RPBE gives the (22-43) twin boundary in WC-type MoP (remark: not checked against measurements) a work of separation of the interface of 2.26 J/m2.